Calculated properties

revPBE gives Al2PAs [R-3m] (+2% biaxial strain in the (0001) plane) a volume of 18.1 Å³/atom. PBEsol predicts that WC-type zirconium monosulfide [P-6m2] has a lowest optical phonon at the zone centre (negative if imaginary) of 318.6 cm⁻¹. PBE predicts that monoclinic Ni₂PdPtSi₄ [Pm] (+2% biaxial strain parallel to (001)) has a density of states within about 0.2 eV of the Fermi level of 0.276 states/eV per atom, an energy relative to the unstrained cell of 7.682 meV/atom and a mean in-plane stress, positive in tension of 4.476 GPa. MACE-MPA-0 (machine-learned potential) gives NbMo7 [C2/m] a shear modulus (Hill average) of 108.6 GPa, a Young's modulus (Hill average) of 291.0 GPa, a Poisson's ratio (Hill average) of 0.340, a longitudinal speed of sound in a polycrystal of 6.720 km/s, a transverse speed of sound in a polycrystal of 3.309 km/s and an elastic Debye temperature of 438.9 K. PBEsol gives hexagonal AlO₆ScY₂ [P-6m2] (P = 6 GPa) (remark: without LO-TO splitting) a highest zone-center phonon frequency of 859 cm-1. r2SCAN gives tetragonal AlAs₂Ga₂P [I-4m2] a calculated smallest direct gap of 1.815 eV. PBEsol gives Ba2BiTaO6 [R-3] (+1.6% biaxial strain in the (0001) plane) (remark: doubtful) a hole mass (harmonic mean over directions) of 0.442 m_e and an energy relative to the unstrained cell of 5.719 meV/atom. RPBE predicts that TaVC2 [P-6m2] (at 3 GPa) has a volume of 10.2 Å³/atom. PBEsol predicts that tetragonal LuTaO₄ (lutetium orthotantalate) [P-4m2] (P = 6 GPa) has a lowest optical phonon at the zone centre (negative if imaginary) of -123.3 cm⁻¹. HSE03 gives WMo3S8 [Cm] (+1.5% uniaxial strain along [001]) a calculated smallest direct gap of 1.838 eV. r2SCAN predicts that trigonal B₂NP [P3m1] has a calculated band gap of 0.64 eV. PBEsol gives BaCaF2Br2 [R3m] a density of 4.055 g/cm³, a mean distance to the nearest neighbour of 2.628 Å, a lattice constant a of 4.183 Å, a lattice constant c of 30.41 Å and a mean distance from the Br site to its first shell of neighbours of 3.293 Å.